First-principles data

Within rev-vdW-DF2//r2SCAN+rVV10, the etch step (*Ge)(*GeH)2GeH + HCl(g) → (*GeH)2GeHCl + *GeH (HCl breaking the Ge-Ge back bond) on H-covered Ge(110) with one adatom bound to each topmost Ge (1.36 nm² surface cell) (remark: r2SCAN+rVV10 missed its lab check on barriers) is found to have an activation barrier relative to the adsorbed reactants of 1.79 eV, a transition-state energy relative to the separated reactants of 1.64 eV, an Ea,rev of 1.74 eV and a largest energy rise from any state to a later one on the reaction profile (overall barrier) of 1.79 eV. N₂O* → N₂* + O* on Mo(110) precovered with 8.9 Cl/nm² (surface cell area 1.12 nm²) was studied in harmonic transition-state theory on r2SCAN+rVV10//rev-vdW-DF2 (remark: the same calculation in rev-vdW-DF2 missed its lab check on clean surfaces' barriers; the layer rearranges into a higher form than its reference, and a lower one may exist; an adsorbed state may be short-lived; the barrier may be far too high, as the path may not begin at the reactant's lowest pose), where its log10 kf(200 °C) in s⁻¹ equals 8.3, its log10 kf(300 °C) in s⁻¹ equals 9.1 and its log10 kf(400 °C) in s⁻¹ equals 9.7. In on Hf's site next to Ta on Hf's site in monoclinic HfO2 (space group P21/c) (in its lowest form at each charge) was studied in hybrid DFT (HSE06) (remark: not checked against measurements), where its P_min (q = 0), lowest principal value of the elastic dipole tensor Pij (P > 0 for expansion) equals -2.4 eV, its intermediate principal elastic dipole component, charge 0 (sign convention: positive = expansive) equals -1.9 eV and its largest principal value of the elastic dipole tensor in charge state 0 (positive for lattice expansion) equals 0.7 eV. Within rev-vdW-DF2//r2SCAN+rVV10, the ligand transfer F* + CH3COCl → Cl* + CH3COF, which hands Cl to a top Al atom (originally bonded to 3 O and 3 F) on fluorinated α-Al₂O₃(0001) with 15.3 F/nm² (1.37 nm² surface cell) (remark: r2SCAN+rVV10 missed its lab check on barriers; a higher saddle may lie on the way; a surface atom is also pulled from its site; the products lie above the transition state; the saddle covers only part of the step) is found to have an activation barrier relative to the adsorbed state of 1.62 eV and a transition-state energy relative to the separated reactants of 1.37 eV.